DFT results

formula  space group  functional  remark  result
Hg₂Zn₃S₂Se₃  R3m, rhombohedral  r2SCAN  doubtful: the gap is so narrow that the bands may be inverted  harmonic mean of the directional hole effective masses 0.173 m0
Li3Ga  Fm-3m  PET-OMat-S (machine-learned potential)  -  min. optical phonon freq. at Γ (imag. as negative) 198.8 cm^-1